Crystal; Space group; System; Theory; Magnetization M [μB/atom]
V2Pt5NiSi8; Pm; -; DFT-LDA; 0.03
Pt2Ni3Cu; -; (001) film, about 12 Å thick ({101} on the underlying tetragonal axes), with Co for the outermost Ni; RPBE; 0.56
fcc cobalt; -; (111) face, 4.0 Å thick film; DFT (PBE); 1.72
RhCo; P-6m2; -; rSCAN; 1.34
NiAs-type chromium monotelluride; -; (11-20) face, 4.0 Å thick film; DFT-LDA; 1.81
copper chromium disulfide; R3m; (11-20) face, 3.5 Å thick film; vdW-DF2; 0.75
chromium niobate; I-4m2; (100) face, 3.9 Å thick film; AM05; 0.50
MnNiCl2I2; Cm; -; DFT-LDA; 1.12